Si2CGe (P-4m2, tetragonal), -1% [110] uniaxial strain / r2SCAN / E_strained − E_unstrained: 0.944 meV/atom / tension-positive uniaxial stress: -1.877 GPa
Co5PdNi (Cm), +2% biaxial strain in the (001) plane / EAM (force field) / E_strained − E_unstrained: 4.038 meV/atom / average in-plane stress (tensile positive): 2.516 GPa
matlockite-type SrFCl, uniaxially strained by +3% along [100], zero transverse strain / PET-MAD-S 1.6 (machine-learned potential) / E_strained − E_unstrained: 4.853 meV/atom / tension-positive uniaxial stress: 2.549 GPa
SnHfSiO6 (P2), +2% biaxial strain in the (001) plane / PBE / E_strained − E_unstrained: 4.216 meV/atom / average in-plane stress (tensile positive): 1.784 GPa
CdZnGa4O8 (cadmium zinc gallium oxide) (F-43m, cubic), +2% [001] uniaxial strain / PBEsol / E_strained − E_unstrained: 1.305 meV/atom / tension-positive uniaxial stress: 2.190 GPa
α-quartz silicon dioxide (P3221, trigonal), biaxial ε_∥ = +1.2%, (0001) plane / PBE / E_strained − E_unstrained: 0.572 meV/atom / average in-plane stress (tensile positive): 0.951 GPa
hafnium zirconate (HfZrO4) (P-4m2, tetragonal), biaxial ε_∥ = +1.5%, (001) plane / r2SCAN / E_strained − E_unstrained: 8.817 meV/atom / average in-plane stress (tensile positive): 8.656 GPa
In5Ga3O12 (indium gallium oxide) (P1, triclinic), biaxial ε_∥ = -1%, (001) plane / PBE / E_strained − E_unstrained: 1.728 meV/atom / average in-plane stress (tensile positive): -2.285 GPa
Al2PSb (R3m, rhombohedral), biaxial ε_∥ = +0.8%, (0001) plane / PET-MAD-S 1.6 (machine-learned potential) / E_strained − E_unstrained: 1.226 meV/atom / average in-plane stress (tensile positive): 0.994 GPa
lead zirconate titanate 50/50 (Pb2ZrTiO6) (Pmm2, orthorhombic), (001) biaxial strain, ε_∥ = -2.25%, ε_⊥ = 0 / PBEsol / E_strained − E_unstrained: 14.59 meV/atom / average in-plane stress (tensile positive): -7.924 GPa
Ru2RhNiAl4 (R-3m), -3% uniaxial strain along [0001], other dimensions held / PET-OMat-S (machine-learned potential) / E_strained − E_unstrained: 13.91 meV/atom / tension-positive uniaxial stress: -11.91 GPa
hafnium dioxide (HfO2) (Pca21, orthorhombic), (001) biaxial strain, ε_∥ = -3.6%, ε_⊥ = 0 / RPBE / E_strained − E_unstrained: 49.65 meV/atom / average in-plane stress (tensile positive): -20.79 GPa
W3MoSe8 (tungsten molybdenum selenide) (Imm2, orthorhombic), biaxial ε_∥ = -2.25%, (010) plane / PBE+D3(BJ) / E_strained − E_unstrained: 15.38 meV/atom / average in-plane stress (tensile positive): -5.647 GPa
Ti2Co2GeSi (P-6, hexagonal), uniaxially strained by +3% along [0001], zero transverse strain / PET-OMat-S (machine-learned potential) / E_strained − E_unstrained: 8.945 meV/atom / tension-positive uniaxial stress: 7.004 GPa
Ge5SiN8 (R-3m), +1% biaxial strain in the (10-10) plane / PBEsol / E_strained − E_unstrained: 3.159 meV/atom / average in-plane stress (tensile positive): 5.405 GPa
gamma-CuTi-type TiAg, biaxial ε_∥ = +1.6%, (110) plane / EAM (force field) / E_strained − E_unstrained: 1.734 meV/atom / average in-plane stress (tensile positive): 0.872 GPa